DFT results

monoclinic SrN<sub>6</sub> (space group P2<sub>1</sub>/m)
functional: HSE06+BSE
binding energy of the lowest direct exciton: 2.483 eV
refractive index at 589 nm with excitons: 1.833

1T''-NbTe<sub>2</sub>, +1.5% biaxial strain in the (010) plane
functional: MS-B86bl
density of states within about 0.2 eV of the Fermi level: 0.408 states/eV per atom

tetragonal RuGe<sub>2</sub> (space group P4/mmm)
functional: OFR2
energy of formation: -0.14 eV per atom

CuPTe3 (space group P42/mnm), -2.25% biaxial strain in the (001) plane
functional: MS-PBEl
density of states within about 0.4 eV of the Fermi level: 0.430 states/eV per atom